clean Ir(111), reacted WCl6 (split into Cl5W (on Ir) and Cl (on Ir)), θ = 0.98 nm⁻²; r2SCAN on r2SCAN+rVV10 geometries (remark: other products may be lower); work function with the adsorbate: 5.60 eV
clean Ru(0001), adsorbed product of the step MoOCl4 → MoOCl3* + Cl*, θ = 0.99 nm⁻²; r2SCAN on r2SCAN+rVV10 geometries (remark: the product may have lower forms); work function with the adsorbate: 4.78 eV
bare C54-TiSi2(001), intact adsorbed AlMe3, coverage 0.64 per nm²; r2SCAN on r2SCAN+rVV10 geometries (remark: the thin slab distorts; the surface is metastable, as it has a lower form; a bond of the surface opens); work function with the adsorbate: 3.60 eV
clean Mo(110), reacted H2O (split into OH (on Mo) and H (on Mo)), θ = 0.89 nm⁻²; r2SCAN on r2SCAN+rVV10 geometries (remark: other products may be lower); work function with the adsorbate: 4.23 eV
clean Rh(111), intact adsorbed acetone, θ = 1.01 nm⁻²; r2SCAN on r2SCAN+rVV10 geometries; work function with the adsorbate: 4.62 eV
bare TiN(100) surface, intact adsorbed AlEt3, θ = 0.86 nm⁻²; r2SCAN on r2SCAN+rVV10 geometries; work function with the adsorbate: 2.94 eV
bare W(110), reacted SiH(NMe2)3 (split into C6H18N3Si (on W) and H (on W)), coverage 0.88 per nm²; r2SCAN on r2SCAN+rVV10 geometries (remark: other products may be lower); work function with the adsorbate: 3.49 eV
bare RuAl(110) surface, intact adsorbed NMe3, θ = 1.00 nm⁻²; r2SCAN on r2SCAN+rVV10 geometries; work function with the adsorbate: 3.76 eV
bare NiAl(110) surface, reacted H2Se (split into Se (on Al and Ni) and 2 × H (on Ni)), θ = 1.08 nm⁻²; r2SCAN on r2SCAN+rVV10 geometries (remark: other products may be lower); work function with the adsorbate: 4.75 eV
bare Cu(111), reacted Si2H6 (split into 2 × SiH3 (on Cu)), coverage 1.14 per nm²; r2SCAN on r2SCAN+rVV10 geometries (remark: other products may be lower); work function with the adsorbate: 4.66 eV
clean CoSi₂(111) surface with Si–Co–Si trilayer termination, reacted InCl3 (split into Cl2In (on Co and Si) and Cl (on Co and Si)), θ = 0.91 nm⁻²; r2SCAN on r2SCAN+rVV10 geometries (remark: other products may be lower); work function with the adsorbate: 5.44 eV
clean NiSi(010) (Pnma setting, b the shortest axis), reacted PCl3 (split into Cl2P (on Ni and Si) and Cl (on Si)), θ = 0.89 nm⁻²; r2SCAN on r2SCAN+rVV10 geometries (remark: the thin slab distorts; the surface is metastable, as it has a lower form; other products may be lower); work function with the adsorbate: 4.83 eV